Formula & Case & Theory & Remark & Shortest Ga–O bond [angstrom] & Longest Ga–O bond length [angstrom] & d(Ga–N_ads) [angstrom] \\
\hline
clean β-Ga$_2$O$_3$(010) surface & surface Ga atom (bonded to 3 O, and to N of the adsorbate; 0.1 Å below the adsorbate-free surface's top heavy atom; one of 2 alike) beside intact adsorbed SiMe2(NMe2)2, adsorbate coverage of 0.73 per nm² & r²SCAN+rVV10 & the surface is metastable, as it has a lower form; at best metastable, as a reacted form is lower & 1.77 & 1.85 & 2.09 \\